When atomic N on the Si-terminated MnP-type RhSi(011) surface (axes b < a < c, 1.3 N atoms/nm², most stable site) is calculated with RPBE on rescaled rev-vdW-DF2 geometries (remark: the same calculation in rev-vdW-DF2 missed its lab check on pure metals), the adsorption energy of N relative to gas-phase NH3 − 3/2 H2 (negative = exothermic) is 1.86 eV.
When AlMe3 adsorbed on bare α-Al2O3(1-102) (non-dissociative adsorption, θ = 0.82 nm⁻²) is calculated with r2SCAN+rVV10 (remark: not checked against measurements), the adsorption energy with respect to half a free trimethylaluminium dimer is -2.09 eV.
We ran BEEF-vdW on rescaled rev-vdW-DF2 geometries on N adsorbed on Cu(100) (most favorable site, 1.7 N atoms nm⁻²) (remark: the same calculation in rev-vdW-DF2 missed its lab check on pure metals) and found that its adsorption energy of N relative to gas-phase NH3 − 3/2 H2 (negative = exothermic) is 1.65 eV.
We ran r2SCAN+rVV10 on a single Ne atom on freestanding graphene with a pore formed by removing one C₆ ring and replacing the 6 edge atoms with O (remark: r2SCAN+rVV10 missed its lab check on the few such cases measured) and found that its E_ad at the equilibrium physisorption distance (negative means bound) is -0.079 eV and its ΔE‡ for passage through the sheet from the physisorption well is 0.039 eV.
We ran HSE06-D3(BJ) on r2SCAN+rVV10 geometries on one NH3 molecule on free-standing graphene with a ten-atom hole (two fused rings) whose 8 rim atoms each carry one H (remark: r2SCAN+rVV10 missed its lab check on the few such cases measured) and found that its E_ad at the equilibrium physisorption distance (negative means bound) is -0.340 eV.
We ran RPBE-D3//r2SCAN+rVV10 on AlMe3 adsorbed on bare Si(111), with adatoms and rest atoms (2×2) (non-dissociative adsorption, θ = 0.65 nm⁻²) (remark: the same calculation in r2SCAN+rVV10 missed its lab check; at best metastable, as a reacted form is lower in r2SCAN+rVV10) and found that its adsorption energy with respect to half a free trimethylaluminium dimer is -0.54 eV.
We ran ωB97M-V//r2SCAN+rVV10 on the reaction GaCH3(g) → GaCH3* (adsorption of a growth species) on Al-adatom-stabilized clean AlN(000-1)-(2×2) surface (1.00 nm² simulation cell) (remark: not checked against measurements) and found that its adsorption energy E(surface + adsorbate) − E(surface) − E(free adsorbate) is -2.39 eV.
We ran HSE06-D3(BJ) on r2SCAN+rVV10 geometries on one HCl molecule on free-standing monolayer h-BN with a ten-atom hole (two fused rings) whose 8 rim atoms each carry one H (the relaxed defect's two sides differ, and one is called the upper) (remark: r2SCAN+rVV10 missed its lab check on the few such cases measured) and found that its adsorption energy (in its physisorption well on the upper side, negative if bound) is -0.213 eV and its adsorption energy (in its physisorption well on the way out below, negative if bound) is -0.207 eV.
We ran r2SCAN+rVV10 on the reaction GaCH3(g) → GaCH3* (adsorption of a growth species) on clean GaSb (110) (1.58 nm² simulation cell) (remark: not checked against measurements) and found that its adsorption energy E(surface + adsorbate) − E(surface) − E(free adsorbate) is -1.84 eV.
When BH3 adsorbed on Si0.5Ge0.5(100)-(2×1), with one H on each dimer atom (coverage 0.82 per nm², intact) is calculated with RPBE-D3//r2SCAN+rVV10 (remark: not checked against measurements; one random arrangement of the alloy), the adsorption energy using one-half the total energy of free B2H6 as the zero is 0.21 eV.
When atomic H on the Al(111) surface (2.0 H atoms/nm², most stable site) is calculated with rev-vdW-DF2 (remark: this method missed its lab check on pure metals), the E_ads(H) vs. ½ H2(g) (exothermic if < 0) is 0.23 eV.
When AlCl3 adsorbed on the clean, buckled-dimer Ge(100)-p(2×2) surface (non-dissociative adsorption, θ = 0.78 nm⁻²) is calculated with RPBE-D3//r2SCAN+rVV10 (remark: the same calculation in r2SCAN+rVV10 missed its lab check), the adsorption energy using one-half the total energy of free Al2Cl6 as the zero is -0.91 eV.